{"formula": "amorphous HfO₂ film surface with an areal OH density of 6.7/nm²", "case": "reaction O-H* + Hf(MeCp)2Me2 → O-Hf(MeCp)Me2* + MeCpH (Hf(MeCp)2Me2 = dimethylbis(methylcyclopentadienyl)hafnium) at a full inhibitor layer of aniline (bound by aniline + OH* → C6H6N* + H2O; 4.2 per nm²), less one molecule per cell,, 1.19 nm² supercell, gas pressure 10 Pa", "xc": "transition-state theory on HSE06-D3(BJ)//r2SCAN+rVV10", "remark": "not checked against measurements; a surface atom is drawn up, over an unknown barrier; an unconfirmed saddle; one patch of a glass that a learned potential made; with estimated vibrations", "log10 of net reaction events per site per second at 150 °C, disregarding competing reactions": -29.7, "log10 of net reaction events per site per second at 250 °C, disregarding competing reactions": -24.5, "log10 of net reaction events per site per second at 350 °C, disregarding competing reactions": -21.0}
{"formula": "InGaZnO₄ with an amorphous structure", "case": "O atom (bonded to 1 In and 2 Ga; 3.62 Å from the defect) at interstitial H (charge -1; as H on metal; nearest metals Ga at 1.6 Å, Zn at 2.9 Å, Ga at 3.2 Å, In at 3.2 Å and Ga at 3.3 Å)", "xc": "r²SCAN", "remark": "not checked against measurements; a learned potential made the glass; usually not the lowest form at this charge; without the cell's charged background, about 0.2 eV higher per unit of positive charge; with the core hole its sign may differ", "initial-state ΔBE(O 1s) vs. the O mean in the defect-free film [eV]": 0.30, "ΔE_B(O 1s, initial state) with respect to the same site in the defect-free cell [eV]": 0.01}
{"formula": "alpha-Al₂O₃", "case": "C_Al–V_O center, charge state +3", "xc": "r²SCAN", "remark": "such values missed their lab check, which had only other elements", "initial-state Al 2p core-level binding-energy shift relative to the perfect crystal (single atom 2.8 Å from the defect center, lower value of the 2 inequivalent sites at that distance) [eV]": 1.33, "Al 2p BE(defective) − BE(pristine), initial state only, single atom, higher-valued of 2 kinds of site at 2.8 Å from the defect centre [eV]": 1.56, "initial-state Al 2p core-level binding energy shift relative to the pristine crystal for an atom 4.2 Å from the defect center [eV]": 1.19, "initial-state Al 2p core-level binding energy shift relative to the pristine crystal for an atom 4.5 Å from the defect center [eV]": 1.16}
{"formula": "SiC (4H polytype, (0001) surface, one OH on every top Si)", "case": "etch step (*C)3Si(OH) + H2O(g) → (*C)2Si(OH)2 + *CH (H2O breaking the Si-C back bond), simulation cell of 0.98 nm²", "xc": "HSE06-D3(BJ)//r2SCAN+rVV10", "remark": "not checked against measurements; on the hexagonally stacked one of this polytype's two terraces", "adsorption energy E_ads before reaction (negative = exothermic) [eV]": -0.44, "reaction energy ΔE_r (product relative to isolated reactants) [eV]": 1.93, "ΔE_rxn (separated reactants → product, best site found) [eV]": 1.81}
{"formula": "amorphous In-Ga-Zn oxide (In:Ga:Zn = 10:1:1)", "case": "In atom (bonded to 5 O at 2.08 to 2.20 Å), defect-free, quenched sample 2", "xc": "LAK on r2SCAN geometries", "remark": "such values missed their lab check, which had only other elements; a learned potential made the glass", "¹¹⁵In nuclear quadrupole coupling constant (C_Q) [MHz]": 171}
{"formula": "acetylacetone (enol) adsorbed on Ru(0001), with a quarter layer of O in hcp hollows (2×2)", "case": "non-dissociative adsorption, θ = 0.99 nm⁻²", "xc": "vdW-DF2", "remark": "not checked against measurements", "ΔE_ads (negative means binding) [eV]": -0.94}
{"formula": "Si₃N₄", "case": "N recoil, β-Si₃N₄ structure, PKA off the threefold axes with 3 Si neighbors, 182-atom supercell, 0 K, recoil direction [0.21 -0.78 0.57 1], 27° from the direction to a bonded neighbor, impact parameter 0.8 Å with the Si atom 1.5 Å ahead, single trajectory, PKA energy 24.8 eV", "xc": "HSE06 on r2SCAN geometries", "remark": "not checked against measurements", "excess potential energy ΔE_pot over the pristine lattice at the trajectory's highest-energy snapshot [eV]": 19.40}
{"formula": "gaseous InHMe⁻", "case": "singlet, anion of: hydrido(methyl)indium", "xc": "ωB97X-D3(BJ)", "center-to-ligand In-H separation [angstrom]": 1.894, "In–C interatomic distance [angstrom]": 2.286, "θ(C–In–H) [degrees]": 94}
{"formula": "C₃≡Si• centre near the nitrided SiO₂/4H-SiC interfaces on the polar faces", "case": "0.7 Å into the 4H-SiC from interface 1, the Si face, (0001), of 4H-SiC against nitrided SiO2, total charge 0, reaction: Si-H → bare Si + H in a nearby bond", "xc": "r²SCAN", "remark": "one path at one site in one model; the bonds that change differ from those named; the same calculation in HSE06 missed its lab check", "E_TS − E_IS [eV]": 4.34, "reverse energy barrier [eV]": 0.34, "reaction energy (negative = exothermic) [eV]": 4.00}
{"formula": "bare Mo(110)", "case": "reaction phenol → OPh* + H* (by O-H scission), 1.12 nm² cell, gas at 10 Pa", "xc": "transition-state theory on rev-vdW-DF2//r2SCAN+rVV10", "remark": "this method missed its lab check on sticking probabilities", "log10 of net reaction events per site per second at 150 °C, disregarding competing reactions": 4.4, "log10 of net reaction events per site per second at 250 °C, disregarding competing reactions": 4.4, "log10 of net reaction events per site per second at 350 °C, disregarding competing reactions": 4.3, "log10 of net reaction events per site per second at 450 °C, disregarding competing reactions": 4.3}
{"formula": "gaseous ScOBr", "case": "name: bromooxoscandium", "xc": "B2GP-PLYP-D3(BJ)//ωB97X-D3(BJ)", "remark": "not checked against measurements", "IE_ad [eV]": 9.63, "vertical electron affinity [eV]": 1.26, "electron affinity (adiabatic) [eV]": 1.40, "VDE of the anion [eV]": 1.43}
{"formula": "aqueous cleavage of the Ge-S bond of Ge(OH)3-SGeH3 (a cluster model of sulfur-passivated germanium) by H2O2 (keeping its O-O bond)", "case": "3 additional explicit H₂O, etchant at 1 mol L⁻¹, associative reaction path", "xc": "PBE0-D3(BJ)/SMD//B3LYP-D4", "remark": "this method missed its lab check", "relative free energy of the product complex (PC) at 25 °C, with the sum of the isolated reactants set to zero [kJ mol⁻¹]": 53.3}